Computed values

HSE06 run on Bi1 Cu2 O3 (P2_1/c) (remark: doubtful) finished: computed electronic band gap = 0.93 eV
r2SCAN run on monoclinic wolframite-type copper(II) tungstate (P2/c), (001) slab, slab thickness = 10.0 Å (remark: not the ground state) finished: surface energy per unit area = 0.98 J m-2
DD-RSH-CAM run on Y2GeO5 (yttrium oxyorthogermanate) (C2/c), Se-for-Ge substitution, substitution level 1/4 finished: computed largest gap near E_F = 6.389 eV, computed highest occupied to lowest unoccupied eigenvalue gap = 6.389 eV
r2SCAN run on Sr2PbC3O9 (C2) (remark: doubtful) finished: m_e* = 1.38 m_0
r2SCAN run on Zr2N2S (P-3m1), (11-20) surface, 7.2 Å film finished: electron affinity = 3.18 eV
PBEsol run on Al5 As4 Ga1 Sb2 (P3m1), neutral Sb on the As site (site 3 of 4), 48-atom cell, chemical potentials of the pure elements finished: defect formation enthalpy ΔH_f = 0.72 eV
rVV10 run on I2 O1 Th1 (R3m), two-dimensional (2D) nanosheet, number of layers: 2 finished: computed minimum direct band gap = 1.506 eV
PBEsol run on O1 Pr1 Sb1 Zn1 (P4/nmm), (100) slab, slab thickness = 6.1 Å finished: largest atomic spin magnetic moment = 1.912 Bohr magnetons
BEEF-vdW run on Co1 Hf1 Si1 (Pnma), (001) slab, slab thickness = 10.5 Å (remark: doubtful: it includes the strain energy of another functional's geometry) finished: surface energy per unit area = 2.79 J m-2
HSE06 run on Ca2ZrPt3Ge4 (P-4m2) finished: c33 = 166.3 GPa, c44 = 40.08 GPa, VRH Poisson's ratio = 0.355
DD-PBE0 run on Mg2C3 (magnesium sesquicarbide) (Pnnm), O-for-C substitution (5-fold site), 8.33% O substitution finished: computed largest gap near E_F = 2.650 eV, computed highest occupied to lowest unoccupied eigenvalue gap = 2.650 eV
PBEsol run on Al8 Mo2 Ti1 (Cm), Cr-for-Mo substitution (next to 12 Al), substitution level 1/10 finished: energy of substitution = 0.90 eV